| Compound | Space group | observed | Theory | Calculated band gap [eV] |
|---|---|---|---|---|
| Ta3N3SeS2 | No. 59 | - | B3LYP | 1.77 |
| Ba2AuSb | Fm-3m | - | DD-r2SCANH with spin-orbit coupling | 1.04 |
| AlTiSe3 | No. 36 | - | HSE06+D3 | 1.03 |
| Mg3Sb2 | Ia-3 | Mg3Sb2 (α, P-3m1): band gap = 0.82 eV (298 K) | r2SCANh | 2.01 |
| MgAl2ZrN4 | R-3m | - | HSE06 | 2.73 |
| Ca2MgZnAs2I2 | No. 156 | - | HSE06 | 1.96 |
| ThRu3B2 | No. 191 | band gap = 0 eV (hP6 (CaCu5 type), a metal, no gap) | r2SCAN | 0.00 |
| Ca3RuO5 | No. 2 | - | r2SCAN | 0.65 |
| Ca8FeBi3ON2 | P4/mmm | - | r2SCAN+rVV10 | 0.00 |
| Hf5Nb3 | Immm | - | r2SCAN | 0.00 |
| Fe2UO6 | No. 162 | - | HSE06 | 3.04 |
| Rb2TiIr3O12 | No. 166 | - | HSE06 | 0.64 |
| Ag4RuO5 | No. 127 | - | HSE06 | 0.00 |
| Pt3RhO5 | No. 164 | - | r2SCAN | 0.00 |
| NbVC2 | No. 166 | - | r2SCAN | 0.00 |
| Hg3(BH4)2Te2 | No. 199 | - | HSE06 | 3.26 |